First-principles data

## F_i at the CoSi₂(111)/Ti(0001) CSL interface (Si-terminated CoSi₂), one solute atom per 0.86 nm², with Ti strained -2.2% and -2.2% to fit a 7:12 surface-cell match at 10.9° rotation
PBEsol results
remark: not checked against measurements; an idealized interface, with no sites tried inside the Ti; the partner has distorted; it has slipped into the other material's first layer; the interface was relaxed in a higher electronic state
segregation energy from its most stable form, which pushes one Co off its site into an interstice, in bulk CoSi2 (negative if bound) (most stable site): -3.12 eV